{"compound": "Si₃Ge (P-4m2) with a substitutional Mg concentration of 7.5×10²⁰/cm³ (2.08% of Si lattice sites)", "system": "ordered alloy, charge-neutral dopants repeated periodically, Si_2Ge_2-coordinated site, cell at the pristine-host r2SCAN lattice, site symmetry mm2 (C2v), spin-orbit omitted", "method": "LAK on r²SCAN geometries", "remark": "not checked against measurements; its carriers are neither clearly free nor bound", "magnetic moment per dopant atom [μB]": 1.59, "Mg magnetic moment [μB]": 0.05, "spin magnetic moment on the atoms coordinating Mg [μB]": 0.39}